We ran PBEsol on HSE06 geometries on interstitial H (charge +1; 7.0 Å into the Si from the interface; nearest its centre are H at 0.0 Å, Si at 1.6 Å and Si at 1.6 Å) in a stack of SiO<sub>2</sub>/Si(001) stack (remark: atoms' shifts narrowly missed their lab check; one small model of the interface) and found that its defect-induced Si 2p BE shift without final-state effects (mean of 2 atoms 4.1 Å from the defect center) is 0.32 eV. When an O vacancy (charge +2; 1.5 Å into the amorphous HfO2 from the SiO2/HfO2 interface nearest the channel's upper face; nearest its centre are Hf at 2.1 Å, O at 2.1 Å and Hf at 2.2 Å) in a stack of Si(110)/SiO<sub>2</sub>/HfO<sub>2</sub> stack is calculated with PBEsol on HSE06 geometries (remark: atoms' shifts narrowly missed their lab check; one small model of the interface), the Si 2p ΔBE due to the defect (initial state, single atom, r = 3.5 Å from the defect centre) is 0.39 eV, the O 1s ΔBE due to the defect (initial state, single atom, r = 3.6 Å from the defect centre) is 0.37 eV, the Si 2p ΔBE due to the defect (initial state, single atom, r = 3.7 Å from the defect centre) is 0.81 eV, the Hf 4f ΔBE due to the defect (initial state, single atom, r = 3.8 Å from the defect centre) is 0.42 eV and the Hf 4f ΔBE due to the defect (initial state, single atom, r = 3.9 Å from the defect centre) is 0.34 eV. We ran PBEsol on HSE06 geometries on an N dangling bond (backed by two Si and one Al) with Se in place of the N (charge +1; spin moment 1 μB; 1.4 Å into the amorphous Si3N4 from the interface at the metal face (0001) of Al0.25Ga0.75N; nearest its centre are Se at 0.0 Å, Si at 2.3 Å and Si at 2.3 Å) in a stack of Si<sub>3</sub>N<sub>4</sub>/Al<sub>0.25</sub>Ga<sub>0.75</sub>N (polar faces) (remark: atoms' shifts narrowly missed their lab check; one small model of the interface; its carriers may lie in a trap of the stack's own) and found that its defect-induced Si 2p BE shift without final-state effects (mean of 2 atoms 2.3 Å from the defect center) is 0.23 eV, its Al 2p ΔBE due to the defect (initial state, single atom, r = 2.4 Å from the defect centre) is 0.15 eV, its defect-induced N 1s BE shift without final-state effects (one atom 2.9 Å from the defect center, lower signed value of the 2 site types there) is 0.22 eV, its initial-state N 1s core-electron binding energy shift (ΔCEBE) induced by the defect on one atom lying 2.9 Å from its centre, the higher in value of 2 classes at that radius is 1.38 eV, its N 1s ΔBE due to the defect (initial state, single atom, r = 3.0 Å from the defect centre) is 0.38 eV and its defect-induced N 1s BE shift without final-state effects (one atom 3.1 Å from the defect center, lower signed value of the 2 site types there) is 0.28 eV.